formula, symmetry, case, method, mean density of states in a window of roughly ±0.4 eV centred on EF [states/eV per atom]
Hf2MoPd, Fm-3m, "neutral palladium-on-molybdenum antisite (PdMo), 32-atom cell", GGA-PBEsol, 0.612